{"compound": "Ga6PdPtBa2", "space_group": "R-3m", "system": "(11-20) face, 13.1 Å thin film", "method": "WC", "computed band gap [eV]": 0.00}